{"compound": "Al (aluminium)", "space_group": "Fm-3m", "system": "random substitution of aluminum by ruthenium, 5.8 per 100 lattice sites, atoms at rest, averaged over directions", "method": "PBEsol + Kubo-Greenwood", "residual electrical resistivity [μΩ-cm]": 32.7, "ratio of residual resistivity ρ0 to defect content [μΩ cm per % of sites]": 5.7}
{"compound": "Ir", "space_group": "Fm-3m", "system": "randomly placed V atoms on Ir sites, 12.0 per 100 lattice sites, atoms at rest, averaged over directions", "method": "r²SCAN + Kubo-Greenwood on PBEsol geometries", "remark": "spin-orbit coupling, which is left out, would probably raise it", "residual electrical resistivity [μΩ-cm]": 29.9, "ratio of residual resistivity ρ0 to defect content [μΩ cm per % of sites]": 2.5}
{"compound": "Nb₃Al (triniobium aluminide)", "space_group": "Pm-3n", "system": "random distribution of niobium vacancies, 6.2 per 100 lattice sites, or 8% of the Nb sites, atoms at rest, averaged over directions", "method": "PBEsol + Kubo-Greenwood", "residual electrical resistivity [μΩ-cm]": 78.8, "ratio of residual resistivity ρ0 to defect content [μΩ cm per % of sites]": 13}
{"compound": "CoSi", "space_group": "P213", "system": "randomly placed interstitial C atoms, 3.1 per 100 lattice sites, begun with parallel moments, atoms at rest, averaged over directions, two spin channels in parallel", "method": "r²SCAN + Kubo-Greenwood on PBEsol geometries", "remark": "not checked against measurements; spin mixing could raise it; unreliable and perhaps mostly an artifact, as the method gives even the perfect crystal a sizable resistivity; the host has few or slow carriers, so it may be off severalfold; the interstitials may not be on their most stable site; another site could change it twofold or more; this functional tends to overestimate metals' moments", "residual electrical resistivity [μΩ-cm]": 428, "ratio of residual resistivity ρ0 to defect content [μΩ cm per % of sites]": 140}